First-principles data

Within RPBE ΔSCF on r²SCAN+rVV10 geometries, a surface Ir atom (bonded to 9 Ir, and to C and Cr of the adsorbate; 1.2 Å below the adsorbate-free surface's top heavy atom) beside reacted Cr(CO)6 (split into C4CrO4 (on Ir), CO2 (with O from the slab, with no bond to the surface) and CO (on Ir)) on Ir(111), with a quarter layer of O in fcc hollows (2×2) (coverage 0.98 per nm²) (remark: its lab check passed, but had no case like this; other products may be lower) is found to have a core-level Ir 4f7/2 binding energy (from the Fermi level, calibrated to one measured line) of 60.74 eV and a core-level Ir 4f7/2 binding-energy shift (relative to the substrate's own line) of -0.07 eV. NH2NH adsorbed on Rh(111) precovered with 1.9 (Cp) per nm² (1.57 nm² cell) was studied in r²SCAN+rVV10//rev-vdW-DF2 (remark: the same calculation in rev-vdW-DF2 missed its lab check on clean surfaces; the slab's lower magnetic state isn't used), where its formation energy (against NH3(g) and H2(g)) equals 0.77 eV. Within hybrid DFT (HSE06), a N atom occupying an O lattice site in sapphire (alumina) (net spin 0 μB at charge +3 and 1 μB at charge +2) (remark: it has rearranged away from the named sites; a lower electronic state was found; such barriers missed their lab check, and real ones can be far lower) is found to have a classical capture barrier from the configuration-coordinate curves (hole capture at charge +2) of 0.52 eV. The etch step (*C)3SiF + F(g) → (*C)2SiF2 + *C• (F• breaking the Si-C back bond, from the Si side) on fully F-passivated 4H-SiC(0001) surface, with one F bonded to every outermost Si atom (0.98 nm² cell) was studied in RPBE//r²SCAN+rVV10 (remark: r2SCAN+rVV10 missed its lab check on barriers; on the hexagonally stacked one of this polytype's two terraces; semilocal DFT tends to lower or remove radicals' barriers), where its activation barrier (from the adsorbed state) equals 0.64 eV, its transition-state energy (relative to the separated reactants) equals 0.64 eV and its reverse barrier equals 1.42 eV. Within DFT (r2SCAN), a pair made of a Si atom occupying an Al lattice site and a Ti atom occupying an Al lattice site in 2H-aluminum nitride (charge -1, C1 symmetry, atom: the defect's Si, with 4 N as neighbours) is found to have an on-site force constant (stiffest axis, with all other atoms held) of 40.8 eV/Å², an on-site force constant (middle axis, with all other atoms held) of 29.4 eV/Å² and an on-site force constant (softest axis, with all other atoms held) of 28.2 eV/Å². Within r²SCAN+rVV10, one Ar atom in amorphous Y2O3 (at one cell's bottleneck, centred 1.89 Å from the nearest atom of the undisturbed glass, closest contact Ar to O 2.43 Å) (remark: a learned potential made the glass; bonds of the glass change; the gas only turns or shifts at the saddle; the barrier is only a lower bound for its path; a lower path may be missing) is found to have a length of the hop over the barrier of 0.5 Å, a largest net move of an atom of the glass in the hop over the barrier of 0.9 Å, a barrier of that single hop from its shallower side (at coarser settings) of 0.34 eV and a barrier of that single hop from its deeper side (at coarser settings) of 0.72 eV. Within HSE06 ΔSCF on r²SCAN+rVV10 geometries, an Al atom (in AlCl2; bonded to 2 Cl, and to Cl of the surface) of reacted AlMeCl2 (split into AlCl3 (with Cl from the slab, with no bond to the surface) and CH3 (on Si)) on Cl/Si(100)-(2×1) (1 ML, one Cl per dimer atom) (coverage 0.85 per nm²) (remark: not checked against measurements; other products may be lower) is found to have a core-level Al 2p3/2 binding-energy shift (relative to Al bonded to C and 2 Cl in gaseous AlMeCl2) of -0.41 eV. Within LDA on PBEsol geometries, random substitution of ruthenium by zirconium in Ru (ruthenium) [P6₃/mmc] (6.2 per 100 lattice sites) is found to have a density of states at the Fermi level of 0.83 states/(eV atom). Within LAK on r²SCAN geometries, a Ga atom (bonded to 4 O; 3.11 Å from the defect) at an O vacancy (charge +2; the missing O was bonded to 1 Ga and 3 Zn; nearest metals Zn at 2.2 Å, Ga at 2.3 Å, Zn at 2.5 Å, Zn at 2.6 Å and Ga at 3.1 Å) in amorphous In-Ga-Zn-O (In:Ga:Zn = 1:3:6) (remark: such values missed their lab check; a learned potential made the glass; includes a lasting rearrangement of the glass) is found to have a quadrupole coupling C_Q of ⁷¹Ga of -18.0 MHz. Within DFT (PBEsol), perovskite KTaO3 with 4 Na for K in 8 formula units (one quasi-random cell, stress-free, space group Pmmm, pseudocubic axes a ≤ b ≤ c) (remark: not checked against measurements; functionals give different space groups) is found to have a lattice constant a of 3.962 Å, a lattice constant b of 3.964 Å, a lattice constant c of 3.965 Å, a volume per formula unit of 62.28 Å³ and a mean bond angle at the anions that join octahedra of 174.7 degrees. A Li atom occupying a Sr lattice site in Aurivillius-phase strontium bismuth tantalate [Cmc2₁] was studied in DFT (r2SCAN), where its Bader charge of the Li atom (defect charge +1) equals 0.93 e and its Bader charge of the Li atom (defect charge -1) equals 0.93 e. Within rev-vdW-DF2, an ordered monolayer of the phosphonic acid C18H39O3P (R-PO(OH)2 → RPO3H* + ½ H2, R = octadecyl) on clean Ni(111) (3.85 molecules per nm², 1 per cell) (remark: this kind of calculation missed its lab check; such tilts were far too large) is found to have a tilt of the tails from the surface normal of 47 degrees. The reaction OH(surface) + HF(g) → F(surface) + H2O(g) on hydroxylated m-ZrO₂(001) [7.5 bridging OH nm⁻², 0.9 OH nm⁻² → F] (1.07 nm² cell) was studied in RPBE//r²SCAN+rVV10 (remark: not checked against measurements), where its mean reaction energy (from zero up to this coverage) equals -0.59 eV. The band of the C-C stretch of CH2 bonded to C and Ru (mixed with the C-C stretch of CH3 bonded to C; the lower in wavenumber of 2 such; one mode per cell) at the reacting site after the step Ru(dmbd)(CO)3 → Ru(dmbd)(CO)2* + CO (dmbd = 2,3-dimethylbutadiene) on β-Si3N4(0001) with 6.0 NH2 and 6.0 NH per nm² (1.5 nm² cell) was studied in rev-vdW-DF2 (remark: such values missed their lab check in r2SCAN+rVV10; the product may have lower forms), where its harmonic wavenumber equals 1247 cm-1. Within PBEsol ΔSCF on r²SCAN+rVV10 geometries, a surface Zn atom (bonded to 4 O; 2.6 Å below the adsorbate-free surface's top heavy atom) beside intact adsorbed (3-dimethylaminopropyl)dimethylindium on a-InGaZnO₄ functionalized with OH at 6.9 groups/nm² (coverage 0.86 per nm²) (remark: its lab check passed, but had no case like this; one small patch, and a learned potential made the glass; the surface is metastable, as it has a lower form; partly dissociated, with a bond stretched by over 18%; a bond of the surface opens) is found to have a core-level Zn 2p3/2 binding-energy shift (relative to the substrate's own line) of -0.04 eV. Fe at an interstitial site in ζ-niobium pentoxide was studied in r²SCAN with HSE06 band edges (remark: a lower state may be missing; less sure for a partly filled d or f shell; an unsure finite-size correction; a charge may not be stable; the host's gap is unsure), where its transition level above valence band (+5/+4) equals 1.29 eV and its transition level below conduction band (+5/+4) equals 2.77 eV.